Simulation summary

β-gallium oxide in C2/m by HSE06@PBE → calculated minimum direct energy gap 4.013 eV [measured: smallest direct gap 4.9 eV (β, ARPES)]
Ca3NSb in Pm-3m, -1.6% uniaxial strain along [001] by HSE06 → calculated minimum direct energy gap 1.006 eV
dolomite (CaMgC2O6), under biaxial strain of -3% in the (0001) plane by HSE06@PBE → calculated minimum direct energy gap 7.646 eV
rock-salt lithium chloride by HSE06@PBE → calculated minimum direct energy gap 7.879 eV [measured: band gap 9.4 eV (rock salt, mostly low-temperature values)]